At the PET-OMat-S (machine-learned potential) level, TaNb3B3C in Cm shows a formation enthalpy of -0.54 eV per atom.